Computed values

[r2SCAN+rVV10] a-Ge–Sb–Se (38 at.% Ge, 19 at.% Sb and 43 at.% Se) (remark: a learned potential made the glass): vibrational specific heat (harmonic, T = 100 K) = 0.211 J g⁻¹ K⁻¹, vibrational specific heat (harmonic, T = 150 K) = 0.249 J g⁻¹ K⁻¹, vibrational specific heat (harmonic, T = 200 K) = 0.267 J g⁻¹ K⁻¹, vibrational specific heat (harmonic, T = 250 K) = 0.276 J g⁻¹ K⁻¹, vibrational specific heat (harmonic, T = 300 K) = 0.281 J g⁻¹ K⁻¹, vibrational specific heat (harmonic, T = 400 K) = 0.287 J g⁻¹ K⁻¹
[r2SCAN+rVV10] a-Si-B-O-N (cation ratio Si:B = 82:18, N/(N+O) = 0.82) (remark: a learned potential made the glass): vibrational specific heat (harmonic, T = 100 K) = 0.163 J g⁻¹ K⁻¹, vibrational specific heat (harmonic, T = 150 K) = 0.315 J g⁻¹ K⁻¹, vibrational specific heat (harmonic, T = 200 K) = 0.460 J g⁻¹ K⁻¹, vibrational specific heat (harmonic, T = 250 K) = 0.590 J g⁻¹ K⁻¹, vibrational specific heat (harmonic, T = 300 K) = 0.703 J g⁻¹ K⁻¹, vibrational specific heat (harmonic, T = 400 K) = 0.876 J g⁻¹ K⁻¹
[r2SCAN+rVV10] a-Sb–Te–S (21 at.% Sb, 14 at.% Te and 65 at.% S) (remark: a learned potential made the glass): vibrational specific heat (harmonic, T = 100 K) = 0.241 J g⁻¹ K⁻¹, vibrational specific heat (harmonic, T = 150 K) = 0.296 J g⁻¹ K⁻¹, vibrational specific heat (harmonic, T = 200 K) = 0.328 J g⁻¹ K⁻¹, vibrational specific heat (harmonic, T = 250 K) = 0.346 J g⁻¹ K⁻¹, vibrational specific heat (harmonic, T = 300 K) = 0.357 J g⁻¹ K⁻¹, vibrational specific heat (harmonic, T = 400 K) = 0.370 J g⁻¹ K⁻¹
[r2SCAN+rVV10] a-Ge–Sb–Se (49 at.% Ge, 12 at.% Sb and 39 at.% Se) (remark: a learned potential made the glass): vibrational specific heat (harmonic, T = 100 K) = 0.215 J g⁻¹ K⁻¹, vibrational specific heat (harmonic, T = 150 K) = 0.257 J g⁻¹ K⁻¹, vibrational specific heat (harmonic, T = 200 K) = 0.277 J g⁻¹ K⁻¹, vibrational specific heat (harmonic, T = 250 K) = 0.287 J g⁻¹ K⁻¹, vibrational specific heat (harmonic, T = 300 K) = 0.293 J g⁻¹ K⁻¹, vibrational specific heat (harmonic, T = 400 K) = 0.299 J g⁻¹ K⁻¹
[r2SCAN+rVV10] a-SiSrOx (Si:Sr = 60:40) (remark: a learned potential made the glass): vibrational specific heat (harmonic, T = 100 K) = 0.250 J g⁻¹ K⁻¹, vibrational specific heat (harmonic, T = 150 K) = 0.358 J g⁻¹ K⁻¹, vibrational specific heat (harmonic, T = 200 K) = 0.442 J g⁻¹ K⁻¹, vibrational specific heat (harmonic, T = 250 K) = 0.509 J g⁻¹ K⁻¹, vibrational specific heat (harmonic, T = 300 K) = 0.564 J g⁻¹ K⁻¹, vibrational specific heat (harmonic, T = 400 K) = 0.643 J g⁻¹ K⁻¹
[r2SCAN+rVV10] a-Ge–Te–Se (19 at.% Ge, 26 at.% Te and 55 at.% Se) (remark: a learned potential made the glass): vibrational specific heat (harmonic, T = 100 K) = 0.200 J g⁻¹ K⁻¹, vibrational specific heat (harmonic, T = 150 K) = 0.233 J g⁻¹ K⁻¹, vibrational specific heat (harmonic, T = 200 K) = 0.249 J g⁻¹ K⁻¹, vibrational specific heat (harmonic, T = 250 K) = 0.258 J g⁻¹ K⁻¹, vibrational specific heat (harmonic, T = 300 K) = 0.263 J g⁻¹ K⁻¹, vibrational specific heat (harmonic, T = 400 K) = 0.268 J g⁻¹ K⁻¹
[r2SCAN+rVV10] a-SiBCN (atomic ratio Si:B:C:N = 35:11:46:8, mass density 2.866 g cm⁻³) (remark: a learned potential made the glass): vibrational specific heat (harmonic, T = 100 K) = 0.148 J g⁻¹ K⁻¹, vibrational specific heat (harmonic, T = 150 K) = 0.314 J g⁻¹ K⁻¹, vibrational specific heat (harmonic, T = 200 K) = 0.480 J g⁻¹ K⁻¹, vibrational specific heat (harmonic, T = 250 K) = 0.630 J g⁻¹ K⁻¹, vibrational specific heat (harmonic, T = 300 K) = 0.757 J g⁻¹ K⁻¹, vibrational specific heat (harmonic, T = 400 K) = 0.949 J g⁻¹ K⁻¹
[r2SCAN+rVV10] a-TaGaOx (Ta:Ga = 63:37) (remark: a learned potential made the glass): vibrational specific heat (harmonic, T = 500 K) = 0.394 J g⁻¹ K⁻¹, vibrational specific heat (harmonic, T = 600 K) = 0.409 J g⁻¹ K⁻¹
[r2SCAN+rVV10] a-Si-O-N (N/(N+O) = 0.69) (remark: a learned potential made the glass): vibrational specific heat (harmonic, T = 500 K) = 0.958 J g⁻¹ K⁻¹, vibrational specific heat (harmonic, T = 600 K) = 1.03 J g⁻¹ K⁻¹
[r2SCAN+rVV10] a-Hf-Si-O-N (cation ratio Hf:Si = 60:40, N/(N+O) = 0.5) (remark: a learned potential made the glass): vibrational specific heat (harmonic, T = 500 K) = 0.384 J g⁻¹ K⁻¹, vibrational specific heat (harmonic, T = 600 K) = 0.403 J g⁻¹ K⁻¹
[r2SCAN meta-GGA] amorphous Ni40W30B20P10 (remark: a learned potential made the glass): vibrational specific heat (harmonic, T = 500 K) = 0.279 J g⁻¹ K⁻¹, vibrational specific heat (harmonic, T = 600 K) = 0.284 J g⁻¹ K⁻¹
[r2SCAN+rVV10] amorphous Sn79Ga21 oxide (remark: a learned potential made the glass): vibrational specific heat (harmonic, T = 500 K) = 0.463 J g⁻¹ K⁻¹, vibrational specific heat (harmonic, T = 600 K) = 0.479 J g⁻¹ K⁻¹
[r2SCAN+rVV10] a-InSnMgOx (In:Sn:Mg = 35:35:30) (remark: a learned potential made the glass): vibrational specific heat (harmonic, T = 500 K) = 0.499 J g⁻¹ K⁻¹, vibrational specific heat (harmonic, T = 600 K) = 0.515 J g⁻¹ K⁻¹
[r2SCAN+rVV10] amorphous hafnium yttrium zirconium oxide (Y/(Hf+Y+Zr) = 0.15, Zr/(Hf+Y+Zr) = 0.07) (remark: a learned potential made the glass): vibrational specific heat (harmonic, T = 500 K) = 0.345 J g⁻¹ K⁻¹, vibrational specific heat (harmonic, T = 600 K) = 0.356 J g⁻¹ K⁻¹
[r2SCAN+rVV10] a-Hf-Al-O-N (cation ratio Hf:Al = 60:40, N/(N+O) = 0.41) (remark: a learned potential made the glass): vibrational specific heat (harmonic, T = 500 K) = 0.385 J g⁻¹ K⁻¹, vibrational specific heat (harmonic, T = 600 K) = 0.401 J g⁻¹ K⁻¹
[r2SCAN+rVV10] a-HfYTaOx (Hf:Y:Ta = 59:31:10) (remark: a learned potential made the glass): vibrational specific heat (harmonic, T = 100 K) = 0.131 J g⁻¹ K⁻¹, vibrational specific heat (harmonic, T = 150 K) = 0.194 J g⁻¹ K⁻¹, vibrational specific heat (harmonic, T = 200 K) = 0.243 J g⁻¹ K⁻¹, vibrational specific heat (harmonic, T = 250 K) = 0.280 J g⁻¹ K⁻¹, vibrational specific heat (harmonic, T = 300 K) = 0.306 J g⁻¹ K⁻¹, vibrational specific heat (harmonic, T = 400 K) = 0.339 J g⁻¹ K⁻¹